According to rev-vdW-DF2, RuH(PF3)3 adsorbed on Al/Ru-terminated RuAl(110) (remark: some starts fell apart, so it may be short-lived) has a nearest surface Al distance from adsorbate Ru of 2.61 Å, a d_min(Ru_ads-Ru_surf) of 2.95 Å, a nearest surface Ru distance from adsorbate H of 1.78 Å, a d_max(Ru-P) within the adsorbate of 2.21 Å, a d_max(F-P) within the adsorbate of 1.61 Å and an intra-adsorbate Ru–H bond length of 1.86 Å.
At the r2SCAN on HSE06 geometries level, osmium at the aluminum position (OsAl) in aluminium nitride (charge -1, spin 1, about C3v symmetry) shows a total spin population on the Al atoms of 0.20 electrons, a total spin population on the N atoms of 0.50 electrons and a total spin population on the Os atoms of 1.30 electrons.
At the r2SCAN ΔSCF on r2SCAN+rVV10 geometries level, an F atom (bonded to In of the surface) of reacted SF6 (split into F3S (with no bond to the surface), F (on In), F (on As) and F (on Ga)) on bare (110) face of In0.5Ga0.5As (coverage 0.69 per nm²) (remark: its lab check passed, but had no case like this; the alloy is an ordered stand-in; other products may be lower) shows a F 1s BE (vs. E_vac of the adsorbate-free surface, one-point calibration to experiment) of 689.20 eV.
At the GGA-PBEsol level, SrZrO3 perovskite containing 1 strontium vacancy and 1 oxygen vacancy per 8 formula units (lowest arrangement found, stress-free, space group Pm, pseudocubic axes a ≤ b ≤ c) (remark: the same calculation in PBEsol on the r2SCAN+rVV10 structure missed its lab check) shows a high-frequency dielectric constant along a of 4.53, an ion-clamped dielectric constant along b of 4.57 and a high-frequency relative permittivity parallel to the c axis of 4.40.
At the PBEsol on HSE06 geometries level, the vacancy–tungsten complex (VO–WHf) in ordered Hf0.5Zr0.5O2 (Pc, no. 7) (polar orthorhombic phase, Hf and Zr in alternate (001) planes, charge 0, spin 1, on the O site with 2 Hf and 2 Zr at a mean 2.19 Å, about C1 symmetry, nucleus: Zr with 6 O at 2.04 to 2.36 Å, 3.3 Å from the atom with the most spin) shows a net unpaired spin inside the atomic Voronoi polyhedron of 0.017 electrons.
According to rev-vdW-DF2, an ordered monolayer of the alcohol C10H5F17O (R-OH → RO* + H*, R = 1H,1H,2H,2H-perfluorodecyl, H* on a surface anion) on bare GaN(10-10) (2.43 molecules per nm², 2 per cell) (remark: this kind of calculation missed its lab check; such changes were mostly too negative) has a surface-dipole contribution to the work function change on coating (vacuum-level step, no band bending) of -0.10 eV.
At the HSE level, the carbon–sulfur complex (C_{i}–S_{C}) in 4H-carborundum (4H polytype, charge +1, spin 1/2, on the hexagonal site of C, about C1 symmetry, nucleus: C with 4 Si at 1.86 to 1.89 Å, 2.91 Å from the atom with the most spin) shows a ¹³C hyperfine A-tensor eigenvalue closest to zero of 19.5 MHz, an intermediate-magnitude principal value of the ¹³C hyperfine tensor of 19.8 MHz, a principal ¹³C hyperfine coupling constant of largest magnitude of 27.7 MHz and a part of the ¹³C hyperfine constant a_iso due to core-electron spin polarization of -2.14 MHz.
At the r2SCAN ΔSCF on r2SCAN+rVV10 geometries level, a surface Ga atom (bonded to 3 O, and to N of the adsorbate; level with the adsorbate-free surface's top heavy atom) beside the adsorbed product of the step NH3 → NH2* + H* (NH3 dissociates at a bond to H) on pristine (010) facet of β-phase Ga2O3 (coverage 0.73 per nm²) (remark: its lab check passed, but had no case like this; the surface is metastable, as it has a lower form; its calibration, in a metal, may not carry over; the product may have lower forms) shows a Ga 2p3/2 BE (vs. E_vac of the adsorbate-free surface, one-point calibration to experiment) of 1123.04 eV.
At the r²SCAN level, an O atom (bonded to 4 In at 2.08 to 2.24 Å) in amorphous In-Ga-O with In:Ga = 2:1 (defect-free, quenched sample 5) (remark: such values missed their lab check; a learned potential made the glass) shows a ¹⁷O QCC (C_Q) of 2.33 MHz and an electric-field-gradient (EFG) asymmetry η of 0.37.
At the rev-vdW-DF2 level, the band of the Hf-O stretch of OH bonded to Ga and Hf (one mode per cell) at the reacting site after the step O-H* + HfCl4 → O-HfCl3* + HCl on amorphous InGaZnO4 with 6.9 OH per nm² (1.2 nm² cell) (remark: such values missed their lab check in r2SCAN+rVV10; one small patch, and a learned potential made the glass; the product may have lower forms) shows a band position (harmonic approximation) of 443 cm⁻¹.
According to ωB97X-D3(BJ), the transition state of the gas-phase ligand exchange Sb(N(CH3)2)3 + Zn(C2H5)2 → Sb(N(CH3)2)2(C2H5) + Zn(N(CH3)2)(C2H5) (singlet path) has a magnitude of the imaginary wavenumber of 116 cm⁻¹, a d(N–Zn) of the additional bond between the reactants of 2.11 Å, a Mayer bond order for the additional inter-reactant N-Zn bond of 0.34 and a Hirshfeld charge of the first reactant fragment of -0.07 e.
At the r2SCAN+rVV10 level, the band of the O-H stretch of weakly hydrogen-bonded OH bonded to Si (one mode per cell) at the reacting site after the step O-Ru(C5H5)(CO)2* + H2O → O-Ru(OH)(CO)2* + CpH (earlier: RuCpEt(CO)2 binds at O-H and loses Et as C2H6) on OH-terminated α-cristobalite SiO2(101) with 4.9 single Si-OH groups per nm² (1.6 nm² cell) (remark: not checked against measurements; the product may have lower forms) shows a surface-normal component of the infrared intensity per cell of 10 km/mol.
According to RPBE//rev-vdW-DF2, cyclo[CH(SiI)CHCHCHCH]* → cyclo[CH(Si)CHCHCHCH]* + I* on the Si-terminated C49-TiSi2(021) surface (a < c < b setting) (remark: the barrier may be too low, as DFT didn't follow the whole path) has an activation energy (Ea) relative to the adsorbed reactant state of 0.53 eV.
According to HSE, the fluorine–niobium complex (F_{i}–Nb_{Zr}) in monoclinic zirconium(IV) oxide (P21/c, no. 14) (charge -1, spin 1/2, about C1 symmetry, nucleus: Zr with 7 O at 2.06 to 2.24 Å, 3.42 Å from the atom with the most spin) (remark: hardly checked against measurements for such a metal; the isotropic part is numerically unsure by about 3 MHz; the isotropic part lacks core polarization) has a ⁹¹Zr Fermi contact term A_iso of -7.78 MHz.
According to rev-vdW-DF2, an ordered monolayer of the amine C4H11N (R-NH2 → RNH2*, R = butyl) on clean niobium (110) surface (5.21 molecules per nm², 2 per cell) has a tail gauche bond count of 0 per cell, a mean count of surface attachment bonds of 1 per molecule and a mean bond length between adsorbate N and surface Nb of 2.40 Å.
At the ωB97M-V//r2SCAN+rVV10 level, the reaction Mn(PF3)* + 2 Cl* → Mn vacancy + MnCl2(PF3)(g) at a top Mn atom (originally bonded to 5 Cl) on MnCl2(10-14) (1.58 nm² cell) (remark: not checked against measurements) shows a desorption energy of the etching product of 3.22 eV.
At the HSE level, V_Ga near the interface of pseudomorphic Al0.25Ga0.75N on GaN(0001) (6.1 Å into the Al0.25Ga0.75N from interface 2, the N face, (000-1), of GaN against Al0.25Ga0.75N, at a site bonded to 4 N) (remark: one site in one model; a broken-symmetry spin state) shows a net spin magnetic moment in charge state +1 of 0.00 Bohr magnetons, a d(N–N), shortest across the vacancy in the +1 charge state of 3.59 Å and a largest atomic Hirshfeld spin population, on N, charge state +1 of 0.75 Bohr magnetons.
At the rev-vdW-DF2 level, a 5-atom Nb cluster on Si(111), with one CH3 on each top Si atom (lowest form found, unreacted with the surface) (remark: the same calculation in r2SCAN+rVV10 missed its lab check; may include a change of the surface itself; rests on an intact structure that is metastable against reacting with the surface; a cluster changed between flat and heaped in this method; the flat form isn't level) shows an energy per atom relative to the bulk metal of 3.00 eV and an energy required to break up into separate 3- and 2-atom clusters on the surface of 5.63 eV.
At the detailed balance with unit sticking on rev-vdW-DF2 level, CH3CH2NCH2 adsorbate on Ni2Al3(10-11), Al-terminated (remark: this method missed its lab check on binding energies) shows a log10 of the rate constant for desorption in s⁻¹ at 200 °C of -8.6, a log10 of the rate constant for desorption in s⁻¹ at 300 °C of -4.0 and a log10 of the rate constant for desorption in s⁻¹ at 400 °C of -0.8.
At the ωB97X-D3(BJ) level, gaseous NbCl5(NMe3)⁻ (doublet, anion of: pentachloro(trimethylamine)niobium) shows a widest angle at niobium between Nb–Cl and Nb–N bonds of 175 deg.
At the TASK level, an N dangling bond (two Si back-bonds) with O at the N site, near the polar-face Si3N4/Al0.25Ga0.75N interface (1.8 Å into the amorphous Si3N4 from interface 2, the N face, (000-1), of Al0.25Ga0.75N against Si3N4) (remark: one site in one model; a metastable level in HSE06; a nearby site is lower; a lower state of another sort isn't counted; the defect moves or rebonds away from this site; the same calculation in HSE06 missed its lab check) shows a thermodynamic charge transition level ε(-1/-2) referenced to the Al0.25Ga0.75N valence band maximum of 1.72 eV.
At the r2SCAN+rVV10 level, an Al atom (bonded to 2 C and Cl, and to Ge of the surface) of intact adsorbed AlMe2Cl on clean, dimerized Si0.5Ge0.5(100) with p(2x2) dimer buckling (coverage 0.82 per nm²) (remark: one random arrangement of the alloy; at best metastable, as a reacted form is lower) shows a d_min(Al–C) of 1.95 Å, a longest Al-C bond distance of 1.96 Å, an interatomic distance between bonded Al and Cl atoms of 2.45 Å, a r(Al_ads–Ge_surf) of 2.54 Å and a height along the surface normal, measured from the adsorbate-free slab's topmost heavy atom of 1.8 Å.
According to HSE, interstitial O in the near-interface region of the HfO2/GaN(0001) system (1.0 Å into the amorphous HfO2 from interface 1, the Ga face, (0001), of GaN against HfO2, bonded to 2 Ga + 1 N at charge +2, bonded to 1 Ga + 2 Hf at charge -2) (remark: one site in one model; a metastable level; its depth differs with its charge; this method missed its lab check) has a thermodynamic charge transition level ε(+2/+1) referenced to the GaN valence band maximum of 0.65 eV, an Ec − E(+2/+1), GaN of 2.56 eV, a (+2/+1) charge transition level above the VBM of amorphous HfO2 of 1.65 eV and an Ec − E(+2/+1), amorphous HfO2 of 3.90 eV.
At the r2SCAN on r2SCAN+rVV10 geometries level, a Se atom (in HSe; bonded to H, and to Ge of the surface) of reacted H2Se (split into HSe (on Ge) and H (on Ge)) on clean Ge(100)-p(2×2) surface with asymmetric dimers (coverage 0.78 per nm²) (remark: other products may be lower) shows a ground-state Bader charge of Se of -0.24 e, a Bader atomic charge q(Se) in the core-hole final state, hole charge counted of -0.04 e and an extra electrons in the adsorbate's Bader volumes with the core hole relative to the ground state (overestimate of charge transfer) of 0.48.